Calculated properties

compound & method & remark & result \\
\hline
gas-phase reaction Hf(OMe)4 → Hf(OMe)3 + OMe & a collision-limit estimate on PBE0-D3(BJ) & not checked against measurements & upper bound on log10(k∞/s⁻¹) at 200 °C -31.0; upper bound on log10(k∞/s⁻¹) at 300 °C -22.0; upper bound on log10(k∞/s⁻¹) at 400 °C -15.7 \\
gas-phase reaction ReMe(CO)5 → ReMe(CO)4 + CO & a collision-limit estimate on CCSD(T)//PBE0-D3(BJ) & not checked against measurements & upper bound on log10(k∞/s⁻¹) at 200 °C 1.4; upper bound on log10(k∞/s⁻¹) at 300 °C 4.4; upper bound on log10(k∞/s⁻¹) at 400 °C 6.4 \\
gas-phase reaction LaCp2(NEtMe) → LaCp2 + NEtMe & a collision-limit estimate on ωB97M-V//PBE0-D3(BJ) & not checked against measurements & upper bound on log10(k∞/s⁻¹) at 200 °C -17.7; upper bound on log10(k∞/s⁻¹) at 300 °C -11.0; upper bound on log10(k∞/s⁻¹) at 400 °C -6.4 \\
gas-phase reaction Hf(iPr)(OMe)3 → Hf(OMe)3 + iPr & a collision-limit estimate on r2SCAN-D4//PBE0-D3(BJ) & not checked against measurements & upper bound on log10(k∞/s⁻¹) at 200 °C -7.8; upper bound on log10(k∞/s⁻¹) at 300 °C -2.9; upper bound on log10(k∞/s⁻¹) at 400 °C 0.6 \\
the gas-phase reaction LaCp2(NiPr2) → LaCp2 + NiPr2 & a collision-limit estimate on ωB97M-V//PBE0-D3(BJ) & not checked against measurements & upper bound on log10(k∞/s⁻¹) at 200 °C -18.9; upper bound on log10(k∞/s⁻¹) at 300 °C -11.9; upper bound on log10(k∞/s⁻¹) at 400 °C -7.0 \\
gas-phase reaction Zr(allyl)(NMe2)3 → Zr(NMe2)3 + allyl & a collision-limit estimate on CCSD(T)//PBE0-D3(BJ) & not checked against measurements; the program warned about an electronic state & upper bound on log10(k∞/s⁻¹) at 400 °C -2.0 \\
gas-phase reaction TiMe(OMe)3 → Ti(OMe)3 + Me & a collision-limit estimate on CCSD(T)//PBE0-D3(BJ) & not checked against measurements & upper bound on log10(k∞/s⁻¹) at 200 °C -7.8; upper bound on log10(k∞/s⁻¹) at 300 °C -3.2; upper bound on log10(k∞/s⁻¹) at 400 °C 0.1 \\
gas-phase reaction Ti(OMe)3(OEt) → Ti(OMe)3 + OEt & a collision-limit estimate on r2SCAN-D4//PBE0-D3(BJ) & not checked against measurements & upper bound on log10(k∞/s⁻¹) at 200 °C -23.1; upper bound on log10(k∞/s⁻¹) at 300 °C -15.5; upper bound on log10(k∞/s⁻¹) at 400 °C -10.1 \\